Calculations on N$_{\mathrm{O}}$–Si$_{\mathrm{Y}}$ in cubic O$_{3}$Y$_{2}$ (charge +3, C1 symmetry, local vibrational mode: the 4th highest of 5) with r²SCAN (remark: its lab check passed, but had no case like this) yield an isotopic shift in harmonic frequency on replacing the defect's ¹⁴N with ¹⁵N of -0.6 cm⁻¹ and a change in harmonic wavenumber when the defect's silicon-28 atom is replaced by silicon-30 of -4.4 cm⁻¹.

Calculations on the point defect Fe$_{\mathrm{i}}$ in monoclinic HfO$_{2}$ [P2$_{1}$/c, no. 14] (defect conc. 1E20/cm3, q = +2, 2 unpaired e⁻, directional avg., excl. free-carrier scattering) with r²SCAN + T-matrix and Boltzmann transport (remark: this method missed its lab check on dopants that give free carriers; the defect's scattering is probably a little low; leaves out scattering by the defect's spin or reorientation; the host's anharmonic force constants fit less well than usual) yield a κ$_{L}$ reduction at 300 K of 16 % and an additional thermal resistivity at 300 K of 14 m K/kW.

With harmonic transition-state theory on optB88-vdW//rev-vdW-DF2, we obtain for the Ta(CH$_{3}$O)$_{5}$(NH$_{2}$)*-to-Ta(CH$_{3}$OH)(CH$_{3}$O)$_{4}$(NH)* step on an ε-TaN(10-11) slab terminated by N atoms (remark: the same calculation in rev-vdW-DF2 missed its lab check on barriers; the barrier may be far too high, as the path may not begin at the reactant's lowest pose; only an estimate, as no saddle converged) a log10(k$_{f}$/s⁻¹) at 200 °C of 6.4, a log10(k$_{f}$/s⁻¹) at 300 °C of 7.9, a log10(k$_{f}$/s⁻¹) at 400 °C of 8.9 and a log10 of the reverse rate constant in s⁻¹ at 300 °C of 7.5.

With RPBE//r²SCAN+rVV10, we obtain for the ligand transfer F* + Sn(acac)2 → acac* + SnF(acac), which hands acac to a top Zr atom (originally bonded to 5 F and 3 O) on fluorinated monoclinic ZrO$_{2}$(-111) surface at a F coverage of 18.0 nm⁻² (simulation cell with a 1.33 nm² cross-section parallel to the surface) (remark: not checked against measurements; the starting site has a lower form; the surface is metastable, as it has a lower form) an E(most strongly bound state found) − E(separated reactants) of 0.33 eV and an energy of the separated products relative to the most strongly bound state found of -0.13 eV.

Calculations on silicon diffusion along the Σ=5 (001) twist boundary of face-centred cubic Rh with GGA-PBEsol (remark: the same calculation in r2SCAN missed its lab check) yield a ΔE for moving the solute from its most stable bulk Rh site to the segregation site (negative = downhill) of -0.57 eV.

With transition-state theory on rev-vdW-DF2//r²SCAN+rVV10, we obtain for the reaction O-SiH2(NHtBu)* + N2O → O-SiH(NHtBu)(OH)* + N2 (oxidant's insertion; following O-H* + SiH2(NHtBu)2 → O-SiH2(NHtBu)* + tBuNH2; the grafted Si is bonded to one O of the surface) on α-cristobalite SiO$_{2}$(101) slab with 4.9 single Si–OH groups per square nanometer of surface (calculated in a cell of 1.63 square nanometers) (remark: not checked against measurements; a lower path may exist) a log10 of the barrier-crossing rate in s⁻¹ per vacant site from the gas phase at 100 °C and 1 Torr of -18.8, a log10 of the barrier-crossing rate in s⁻¹ per vacant site from the gas phase at 200 °C and 1 Torr of -14.1, a log10 of the barrier-crossing rate in s⁻¹ per vacant site from the gas phase at 300 °C and 1 Torr of -11.0, a log10 of the barrier-crossing rate in s⁻¹ per vacant site from the gas phase at 400 °C and 1 Torr of -8.8, a decadic logarithm of the unimolecular rate constant (s⁻¹) for reaction of the adsorbed complex at 100 °C of -11.4 and a decadic logarithm of the unimolecular rate constant (s⁻¹) for reaction of the adsorbed complex at 200 °C of -6.2.

With r²SCAN+rVV10, we obtain for wurtzite Al0.67Sc0.33N with Mg on 4.17% of the cation sites and Si on 4.17% of the cation sites (stress-free, one quasi-random Al28Sc16Si2Mg2N48 cell, lowest unconstrained path found for polarization reversal in 48 formula units) a volume per cation at the transition state of 23.34 Å3, a saddle-point c/a ratio of 1.523 and a calculated bandgap energy (at the transition state) of 3.1 eV.

With RPBE, we obtain for cubic NNb [Fm-3m, no. 225] (uniaxial tension along [111] superimposed on a constant hydrostatic pressure of 4 GPa, other stress components relaxed, stress and strain relative to the hydrostatic state) (remark: in r2SCAN the structure is unstable, or nearly so, even before it's strained) a true tensile stress at 15% strain of 24.7 GPa, a true tensile stress at 17.5% strain of 31.3 GPa, a true tensile stress at 20% strain of 38.5 GPa, a true tensile stress at 22.5% strain of 46.2 GPa, a true tensile stress at 25% strain of 53.8 GPa and a true tensile stress at 27.5% strain of 60.9 GPa.

Calculations on an In atom (with a share of the trapped electrons; neighbours O at 2.10, 2.17, 2.21 and 2.33 Å; nearest metal In at 2.90 Å; 1.83 Å from the defect) at an O vacancy with one H 2.5 Å away (charge -1; as H on metal; the missing O was bonded to 3 In and 1 Zn; the metals nearest to the vacant site are In at 1.6 Å, In at 1.8 Å, Zn at 2.7 Å, In at 2.7 Å and In at 3.3 Å) in amorphous multicomponent oxide with In, Ga and Zn cations in a mole ratio of 5:1:3 with HSE06 ΔSCF on r²SCAN geometries (remark: not checked against measurements; a learned potential made the glass; metals trap two of the electrons, and in HSE06 such forms are almost never as stable as charge +1; without the cell's charged background, about 0.2 eV higher per unit of positive charge) yield an indium 3d core-level binding energy minus its mean value in the film without defects of -0.30 eV.

Calculations on the aqueous cleavage of the Si-Br bond of Si(SiH3)3-Br (a cluster model of silicon after a halogen's etch) by water (6 further explicit waters, in pure water, associative path) with ωB97M-V/SMD//B3LYP-D4 (remark: this method missed its lab check) yield a relative Gibbs energy of the pre-reactive complex (25 °C, separated reactants as zero) of 22.7 kJ/mol, a Gibbs energy of the addition intermediate at 25 °C measured from the isolated reactants of 6.1 kJ/mol, a ΔG(separated reactants → TS2) for Si–Br bond cleavage with transfer of hydrogen at 25 °C of 6.2 kJ/mol and a Gibbs free energy change from the separated reactants to the product complex at 25 °C of -8.9 kJ/mol.

With HSE, we obtain for near-interfacial F_i defect in an a-HfO$_{2}$/a-InGaZn$_{4}$O$_{7}$ stack (depth of 0.4 Å in amorphous InGaZn$_{4}$O$_{7}$ from interface 2, 2 Hf neighbor(s) in charge state +1, 1 Hf neighbor(s) in charge state -1) (remark: one site in one model; shallow levels aren't counted; includes a wider rearrangement of the stack; the defect moves or rebonds away from this site; its depth differs with its charge) an equilibrium trap charge state with E$_{F}$ at E$_{v}$ of a-InGaZn$_{4}$O$_{7}$ of 1 e and a stable charge state with the Fermi level at the conduction band minimum of a-InGaZn$_{4}$O$_{7}$ of -1 e.

With PBEsol ΔSCF on r²SCAN+rVV10 geometries, we obtain for a surface N atom (bonded to 3 Ga, and to Ti of the adsorbate; 0.1 Å below the adsorbate-free surface's top heavy atom; one of 2 alike) beside intact adsorbed TiCl4 on bare GaN(10-10) (coverage 1.01 per nm²) (remark: its lab check passed, but had no case like this; partly dissociated, with a bond stretched by over 18%) a binding energy E$_{b}$ of the nitrogen 1s level with respect to the vacuum level of the surface without adsorbates (calibrated to one measured line) of 402.10 eV and a N 1s core-level shift with respect to the substrate line of 0.02 eV.

With binary-encounter-Bethe (BEB) theory on G0W0 levels//ωB97X-D3(BJ), we obtain for gaseous ReO2Cl3 (name: trichlorodioxorhenium) (remark: not checked against measurements) a total EI cross section (12 eV) of 0.0934 Å², a total EI cross section (15 eV) of 1.79 Å², a total EI cross section (20 eV) of 5.65 Å², a total EI cross section (30 eV) of 11.1 Å², a total EI cross section (50 eV) of 15.9 Å² and a total EI cross section (70 eV) of 17.0 Å².

With ωB97M-V/SMD//B3LYP-D4 with 12 explicit outer waters, we obtain for the neutral complex [Hg(CH$_{2}$N$_{5}$)$_{2}$(H$_{2}$O)$_{3}$] in water (square pyramidal, singlet, ligand bound by 2 ring N; ligand, in any protonation state: 5-aminotetrazolate) a net intrinsic atomic orbital charge of the outer-sphere water molecules of -0.18 e.

Calculations on an O atom (bonded to 2 Ga and 1 Zn; 3.16 Å from the defect) at an O vacancy holding one H (charge +1; as H on metal; the missing O was bonded to 3 Ga; nearest metals Ga at 1.8 Å, Ga at 2.1 Å, Ga at 2.9 Å, Ga at 3.1 Å and Ga at 3.7 Å) in amorphous Ga-Zn mixed oxide with a molar Ga-to-Zn ratio of 5:1 with LAK on r²SCAN geometries (remark: such values missed their lab check; a learned potential made the glass; includes a lasting rearrangement of the glass) yield a ¹⁷O C_Q of 4.91 MHz.

With r²SCAN+rVV10, we obtain for an individual Os atom on an uncovered MgO(100) substrate (remark: functionals disagree on its spin) a distance to the closest O atom at the energetically most favorable site of 2.04 Å, a height h at the preferred adsorption site, above the top atom of the clean surface of 2.09 Å, an atoms-in-molecules (AIM) charge at the lowest-energy site of -0.25 e and a magnitude of the adatom's Hirshfeld magnetic moment (spin only) at the lowest-energy site of 3.66 μB.

Calculations on a Ga atom (bonded to 5 O; to 6 O without the defect; 3.94 Å from the defect) at an O vacancy (charge +2; the missing O was bonded to 1 In and 2 Ga; nearest metals Ga at 2.1 Å, Ga at 2.2 Å, In at 2.9 Å, In at 3.3 Å and Ga at 3.4 Å) in amorphous In-Ga mixed oxide with a molar In-to-Ga ratio of 1:2 with HSE06 on r²SCAN geometries (remark: such values missed their lab check; a learned potential made the glass) yield a NQCC C_Q for Ga-71 of -18.7 MHz.

With PBEsol on r²SCAN geometries, we obtain for vacancy-mediated Sn diffusion in hexagonal Zr [P6$_{3}$/mmc, no. 194] (substitutional on the Zr site, paired with V_Zr) (remark: the same calculation in r2SCAN missed its lab check on differences between solutes) an E$_{a}$ for diffusion, equilibrium c$_{v}$ of 3.03 eV and an activation energy of diffusion at a fixed vacancy concentration of 0.85 eV.

Calculations on AlI$_{3}$ on Al/Ni-terminated NiAl(110) with preadsorbed Cp (3.7 nm⁻²) (1.64 nm² of surface per periodic cell) with r²SCAN+rVV10//rev-vdW-DF2 (remark: the same calculation in rev-vdW-DF2 missed its lab check on clean surfaces; an adsorbed state may be short-lived; it may split as it lands; the clean surface's cell may differ in width; it binds differently on the clean surface) yield an adsorption energy relative to that on the clean surface (positive = destabilized) of 0.69 eV.

With r²SCAN ΔSCF on HSE06 geometries, we obtain for an O atom (bonded to 1 S at 1.67 Å, 1 Al at 2.01 Å and 1 In at 2.06 Å; bonded to the added S; 1.7 Å into the amorphous InGaZnO4 from the interface) at an O vacancy with added S (charge +2; 1.6 Å into the amorphous InGaZnO4 from the interface) in a stack of a-Al$_{2}$O$_{3}$/a-InGaZnO$_{4}$ stack (remark: atoms' shifts narrowly missed their lab check; one small model of the interface) an O 1s CLS vs. the same atom with the defect absent of 3.25 eV.

With ωB97M-V/SMD//B3LYP-D4 with no outer waters, we obtain for the neutral complex [Mn(C$_{2}$H$_{4}$NO$_{2}$)(OH)(H$_{2}$O)$_{3}$] in water (distorted octahedral, sextet, ligand bound by 1 amine N and 1 carboxyl O; ligand, in any protonation state: glycinate) an energy of the highest occupied molecular orbital of -8.323 eV, a LUMO energy (may be a diffuse state) of 0.579 eV, a ΔE$_{solv}$ (continuum model) of -237.2 kJ/mol and a μ of 15.73 D.

Calculations on the point defect Sb$_{\mathrm{N}}$ in AlN (charge +3, spin 3/2, about C3v symmetry, nucleus: Sb with 4 Al at 2.54 to 2.55 Å, part of the defect and with the most spin) with HSE (remark: the ground state is unsure; the isotropic part lacks core polarization) yield an isotropic ¹²¹Sb hyperfine coupling constant of 35.3 MHz and an axial component (A∥ − A$_{iso}$)/2 of the antimony-121 hyperfine tensor of -8.71 MHz.

Calculations on the reaction CH$_{3}$CH(CH$_{3}$)OH* → CH$_{3}$C(CH$_{3}$)OH* + H* on Ru(0001) precovered with 1.3 DMPD per nm² (1.59 nm² cell, dmpd: 2,4-dimethylpentadienyl) with RPBE//rev-vdW-DF2 (remark: any barrier to entering the layer is left out) yield an E$_{TS}$ − E(gas-phase reactant) of 1.35 eV.

Calculations on a Zn atom (bonded to 4 O; 3.72 Å from the defect) at interstitial H (charge +1; as a hydroxyl; nearest metals Ga at 2.3 Å, Ga at 2.4 Å, Ga at 2.6 Å, Zn at 2.6 Å and Zn at 3.0 Å) in amorphous Ga-Zn mixed oxide with a molar Ga-to-Zn ratio of 2:1 with r²SCAN (remark: such values missed their lab check; a learned potential made the glass) yield a C_Q(⁶⁷Zn) of 24.6 MHz and an electric field gradient asymmetry parameter of 0.66.

Calculations on Si-Si scission by HF(aq) (Si model cluster: Si(OH)$_{3}$-SiH(SiH$_{3}$)$_{2}$) (explicit solvation by 3 further H2O, 1 mol dm⁻³ etchant, by an associative mechanism) with ωB97M-V/SMD//B3LYP-D4 (remark: this method missed its lab check; in ωB97M-V/SMD it lies below a neighboring minimum, so is no barrier from that side) yield a free energy of the H-transfer transition state TS3 relative to the isolated reactants at 25 °C of 33.9 kJ/mol.

With rev-vdW-DF2, we obtain for the reaction Cu(iPr-amd)* → Cu(CH3CH(CH2)NC(CH3)NCH(CH3)CH3)* + H* on Al-terminated θ-CuAl2(001) precovered with 1.1 iPr-amd per nm² (1.83 nm² cell, iPr-amd: N,N'-diisopropylacetamidinate) (remark: this method missed its lab check on clean surfaces' barriers) a reaction barrier measured from the adsorbed reactant of 1.60 eV, an E$_{TS}$ − E(gas-phase reactant) of -2.82 eV and a difference in gas-referenced transition-state energy between the covered and clean surfaces (covered − clean) of 0.04 eV.

Calculations on SrZrO$_{3}$ (perovskite, 8 f.u.) with 1 La-for-Sr and 1 Li-for-Sr substitutions (cell relaxed to zero stress, most favorable configuration found, in space group Pm, pseudocubic coordinate system with a ≤ b ≤ c) with GGA-PBEsol (remark: not checked against measurements; the cell is polar, so this may be a frozen ferroelectric's response; includes local shifts around the defects) yield a formal-charge ionic polarization of 13.2 μC/cm².

With HSE06-D3(BJ) on r²SCAN+rVV10 geometries, we obtain for one nitrogen atom on free-standing monolayer hexagonal BN with a B monovacancy whose 3 surrounding atoms are replaced by O (remark: barely checked against measurements; a lower state that displaces an atom of the sheet isn't counted) an energy required to remove the atom from its most stable site to the free-atom state of 0.43 eV.

Calculations on an O vacancy in amorphous In-Ti oxide (In:Ti = 5:1) (19 sampled sites that can trap electrons, Fermi level at the conduction band minimum) with DD-PBE0 (remark: a learned potential made the glass; not checked against measurements; single trapped electrons weren't searched, and may be lower in hybrids) yield a fraction of sites for which q = +2 is the stable charge state of 68 % and a fraction of sites for which q = 0 is the stable charge state of 32 %.

With RPBE, we obtain for the L10 TiAl(101) / 7.2 F atoms per nm² / L10 TiAl(101) junction (listed from the bottom up, close-packed rows parallel, the two leads aligned) (remark: the same calculation in r2SCAN missed its lab check; an idealized interface; the parted faces rebuild) a work of separation W$_{sep}$ at the weakest plane of 0.93 J/m2.

With ωB97X-D3(BJ), we obtain for the pre-reactive complex for gas-phase ligand exchange between MoF$_{5}$ and SiH$_{2}$Cl$_{2}$ to form MoHF$_{4}$ and SiHCl$_{2}$F (spin multiplicity 2) a S$_{rel}$ (298 K, 1 bar, separated reactants as zero) of -157.9 J/(mol K), a r_Mo–Cl (extra reactant–reactant bond) of 2.65 Å, a Mayer bond order for the additional inter-reactant Mo-Cl bond of 0.43, a net Hirshfeld charge on the first reactant moiety of -0.17 e and a net spin population on the first reactant fragment of 0.99.

Calculations on the Ti–vacancy pair moving on the Ta sublattice in body-centered cubic Ta (path: the lowest for long-range travel) with GGA-PBEsol (remark: a rival form or path lies close; this method missed its lab check) yield a migration volume (positive if pressure raises the barrier) of -0.2 Å3, a dE_m/dε for in-plane biaxial strain, (110) plane (ε > 0 in tension, min. over orientations) of -44 meV/%, a strain derivative of the migration barrier for biaxial strain in the (110) plane (tensile positive), maximum over orientations of 49 meV/%, a min. dE_m/dε over orientations (uniaxial stress ∥ [100], tensile ε > 0) of 0 meV/% and a highest change in migration barrier per unit tensile strain over all orientations, uniaxial stress along [100] of 1 meV/%.